Calculated properties

compound	case	functional	remark	result
CHOH* decomposition to CH* + OH* on an Si-terminated PtSi(011) slab with axes labelled so that b < a < c	-	harmonic transition-state theory on optB88-vdW//rev-vdW-DF2	the same calculation in rev-vdW-DF2 missed its lab check on barriers	log10 of the forward rate constant in s⁻¹ at 200 °C 4.6; log10 of the forward rate constant in s⁻¹ at 300 °C 5.9; log10 of the forward rate constant in s⁻¹ at 400 °C 6.9
a-InGaZnO (In:Ga:Zn = 4:1:1)	O atom (bonded to 3 In and 1 Zn; 2.70 Å from the defect) at an O vacancy holding two H (charge +2; as one H on metal and a hydroxyl; the missing O was bonded to 2 In, 1 Ga and 1 Zn; nearest metals In at 1.6 Å, Ga at 2.4 Å, In at 2.5 Å, Zn at 2.8 Å and In at 3.7 Å)	r2SCAN	not checked against measurements; a learned potential made the glass; without the cell's charged background, about 0.2 eV higher per unit of positive charge; with the core hole its sign may differ	initial-state chemical shift of the O 1s binding energy from its mean in the defect-free film 0.27 eV; ΔEB(O 1s, initial state) with respect to the same site in the defect-free cell 0.11 eV
hydroxylated (101) face of α-cristobalite SiO₂ with 4.9 OH nm⁻² present as single silanols	band of the bend of OH bonded to Hf (mixed with the torsion of OH bonded to Si; one mode per cell) at the reacting site after the step O-HfCl3* + H2O → O-HfCl2(OH)* + HCl (earlier: HfCl4 binds at O-H and loses Cl as HCl), 1.6 nm² cell	PBEsol	not checked against measurements; the product may have lower forms	infrared intensity I⊥ (per cell, field perpendicular to the surface plane) 20 km/mol
amorphous In-Zn mixed oxide with a molar In-to-Zn ratio of 2:1	H on metal at an O vacancy holding one H (charge +1)	r2SCAN	such values missed their lab check, which had only other elements; a learned potential made the glass; some sites include a lasting rearrangement of the glass	unsigned quadrupolar coupling C_Q of the ²H nucleus, average of 6 sites 0.060 MHz; lowest absolute value of C_Q(²H) across 6 sites 0.048 MHz; ²H C_Q magnitude (max. of 6 sites) 0.066 MHz; spread (1 s.d.) in the absolute value of the nuclear quadrupole coupling constant C_Q of ²H among 6 sites 0.007 MHz
GaN	nearest-neighbor Zn_Ga–v_N pair, charge +2, atom: N with 3 Ga at 1.90 to 1.94 Å and 1 Zn at 1.94 Å, 1.9 Å from the defect	HSE06 ΔSCF on r2SCAN geometries	such values missed their lab check	ΔBE(N 1s) vs. defect-free bulk 0.40 eV
gaseous IrHF⁺	triplet, cation of: fluorohydridoiridium	ωB97X-D3(BJ)	-	ω_harm (mode 1 of 3, numbered by increasing wavenumber) 622 cm-1; ω_harm (mode 2 of 3, numbered by increasing wavenumber) 761 cm-1; ω_harm (mode 3 of 3, numbered by increasing wavenumber) 2432 cm-1
a-InGaZnO (In:Ga:Zn = 1:1:2)	O atom (neighbours Zn at 2.00 Å (which has 4 O), In at 2.17 Å (5 O), In at 2.27 Å (5 O), In at 2.28 Å (5 O); 2.82 Å from the defect) at an O vacancy (charge +2; the missing O was bonded to 1 In, 1 Ga and 2 Zn; nearest metals Zn at 1.8 Å, In at 2.3 Å, Zn at 2.5 Å, Zn at 3.0 Å and Ga at 3.1 Å), 1 eV broadening, energy scale calibrated to ZnO's measured peak	r2SCAN with half a core hole	not checked against measurements; a learned potential made the glass; includes a lasting rearrangement of the glass	σ_peak (O K-edge absorption, 1st of 4 peaks) 0.92 Mb; O K-edge XANES peak height (absolute cross section, 2nd of 4 peaks) 0.95 Mb; O K-edge XANES peak cross-section (peak 3 of 4) 0.92 Mb; photoabsorption cross-section σ at O K-edge peak 4 of 4 0.62 Mb
one Ti-for-Si substitution 4.1 Å deep in NbSi₂(101̄2) with Si termination	-	RPBE on rescaled rev-vdW-DF2 geometries	the same calculation in rev-vdW-DF2 missed its lab check on pure metals	substitutional formation energy E_form (Ti supplied by solid titanium, Si removed to solid silicon) 0.99 eV
reaction Ti(CH3CH(CH3)O)2* → Ti(CH3CH(CH3)O)* + CH3CH(CH3)O* on Si-terminated C49-TiSi2(021) (axes a < c < b)	-	harmonic transition-state theory on RPBE//rev-vdW-DF2	-	log10 kb (s⁻¹ per site, unit coverages) at 300 °C 8.2
a free-standing (010) film of 6 cation layers cut from polar orthorhombic (Pca21) HfO2	polar axis c, with 2 NH3 taken up on each face per 26 Å² cell	r2SCAN+rVV10	not checked against measurements	surface energy γ (mean of both faces, relative to the crystal and free NH3 at 0 K) 0.70 J/m2; energy with respect to the bulk monoclinic (P21/c) phase and isolated NH₃ at 0 K 236.2 meV per cation; parent bulk phase energy with the monoclinic (P21/c) bulk set to zero 44.8 meV per cation; integral adsorption energy per NH₃, starting from the uncovered film (negative for exothermic uptake) -1.340 eV
wurtzite AlN alloyed with Gd at 33.3% of the cation sites	(0001) film at +2% biaxial strain, one quasi-random Al32Gd16N48 cell	r2SCAN+rVV10	not checked against measurements	lattice constant a 3.417 Å; c-axis length 5.134 Å
amorphous SiBCN with 8% H and one added Mg atom	mean over cells' lowest sites	r2SCAN	not checked against measurements; the glass is a bond-switching model; the guest binds to a flaw of the glass in some cells; a charge between them is left out, as it didn't stay on the guest	E(0/2+) - E_VBM 0.08 eV